First-principles data

formula; case; method; q_IAO(central Ge) [e]; IAO charge on the leaving Si [e]
intermediate in the aqueous cleavage of the Ge-Si bond of GeH2(SiH3)-SiH3 (a cluster model of SiGe) by F⁻ with NH4⁺; "3 further explicit waters, etchant at 1 mol/L, its parts already together, direct path with no adduct; at this point: with the bond broken and a new group on the center"; ωB97M-V/SMD//B3LYP-D4; 0.66; -0.27